First-principles data

Within DFT (r2SCAN), a (101)-oriented film of TiAg (about 14 Å thick, with Cd for the outermost Ag) is found to have a theoretical E$_{gap}$ of 0.0 eV.
Within PET-OMat-S (machine-learned potential), a (100)-oriented surface of SrTe$_3$ (space group P$\bar{4}$2$_1$m) (11.6 Å film) is found to have a surface energy of 0.1 J m⁻².
Within DFT-PBEsol, SnGeSSe (space group Pmmn) is found to have a length of lattice vector a of 3.977 angstrom, a lattice constant b of 5.656 angstrom, a lattice constant c of 7.984 angstrom, a crystallographic density D$_x$ of 5.591 g cm⁻³, a ⟨d$_{NN}$⟩ of 2.756 angstrom and a minimum interatomic distance of 2.705 angstrom.
Within hybrid DFT (HSE06), a neutral Ti-on-Zn antisite in Ti$_4$Zn (space group I4/mmm) (25-atom cell) is found to have a mean density of states in a window of roughly ±0.4 eV centred on E$_F$ of 0.875 states/eV per atom.
A (001)-oriented surface of CrIr$_3$ (space group Pmmn) (9.3 Å film) was studied in DFT (r2SCAN), where its theoretical E$_{gap}$ equals 0.0 eV.
Zr2SSeTe2 (space group No. 6) was studied in r²SCAN+rVV10+SOC (remark: doubtful: it includes the strain energy of another functional's geometry), where its E$_{form}$ equals -1.4 eV/atom.
Ga$_4$PBi$_3$ (space group P$\bar{4}$3m) was studied in DFT (LDA), where its theoretical E$_{gap}$ equals 0.0 eV.
Within DFT (r2SCAN), a (10$\bar{1}$1)-oriented surface of Mo$_2$Al (space group P$\bar{3}$m1) (11.0 Å film) is found to have a work function φ of 3.9 eV.
Within DFT-PBEsol, Ti$_2$Nb$_2$CN$_3$ (space group P4mm) is found to have an elastic stiffness coefficient c$_{33}$ of 703.3 GPa, an elastic stiffness coefficient c$_{44}$ of 148.1 GPa, a Poisson's ratio ν$_H$ in the Hill approximation of 0.244, a polycrystalline longitudinal sound velocity of 9.070 km s⁻¹, a transverse elastic wave velocity in the polycrystal of 5.279 km s⁻¹ and a θ$_D$ from elastic constants of 806.9 K.
Neutral interstitial Sb in Ba$_4$Sb$_3$ (space group I$\bar{4}$3d) (28-atom cell) was studied in DFT (r2SCAN), where its largest displacement of a host atom equals 0.451 angstrom.
Within DFT (r2SCAN), a neutral O-site vacancy in Cu$_7$BiO$_{12}$ (space group Im$\bar{3}$) (40-atom cell) is found to have a mean density of states in a window of roughly ±0.4 eV centred on E$_F$ of 0.422 states/eV per atom.
Within PET-OMat-S (machine-learned potential), a (100)-oriented surface of Mg$_2$AgGaSe$_4$ (space group I$\bar{4}$2m) (8.9 Å film) is found to have a surface energy of 0.6 J m⁻².